When Sc₂AlGaN₄ (space group P4/mmm, tetragonal) (superlattice, 3/3 stacking) is calculated with SevenNet-0 (machine-learned potential), the ΔH_f is -1.24 eV/atom.
When SnC (space group P63mc) is calculated with WC (remark: doubtful: it includes the strain energy of another functional's geometry), the ΔH_f is 0.81 eV/atom.
When FeCoPt3PdNi2 (space group Pmm2) (1 + 1 superlattice) is calculated with DFT-PBE, the ΔH_f is -0.10 eV/atom.
We ran PET-OMat-S (machine-learned potential) on Fe2PdNi (space group P4/mmm) and found that its ΔH_f is -0.04 eV/atom.
When HfIn (space group Pnma) is calculated with DFT-PBE (remark: doubtful: it includes the strain energy of another functional's geometry), the ΔH_f is 0.04 eV/atom.
When Cd₂BiCl (space group P-6m2, hexagonal) is calculated with DFT (r2SCAN) (remark: doubtful: it includes the strain energy of another functional's geometry), the ΔH_f is -0.37 eV/atom.
In the lab, PdBr2 (P21/c) shows a formation enthalpy of -0.35992 eV/atom (298 K). We ran PBE+rVV10L on palladium(II) bromide (PdBr₂) (space group C2/c, monoclinic) (remark: doubtful: it includes the strain energy of another functional's geometry) and found that its ΔH_f is -0.47 eV/atom.
We ran r²SCAN+D3(BJ) on Zn₂TeSe (space group P3m1, trigonal) (remark: doubtful: it includes the strain energy of another functional's geometry) and found that its ΔH_f is -0.65 eV/atom.
When Ni₄PtGeSi₂ (space group Pmm2, orthorhombic) (superlattice, 1/1 stacking) is calculated with PET-OMat-S (machine-learned potential), the ΔH_f is -0.31 eV/atom.
When LaScO3 (space group P63/mmc) is calculated with DFT (LDA) (remark: doubtful: it includes the strain energy of another functional's geometry), the ΔH_f is -3.82 eV/atom.
When KLaHf2O6 (space group Pmm2) is calculated with DFT-PBE (remark: doubtful: it includes the strain energy of another functional's geometry), the ΔH_f is -3.21 eV/atom.
When a 2D slab of BiSbTe₃ is calculated with PBE+D3(BJ), the ΔH_f is -0.08 eV/atom.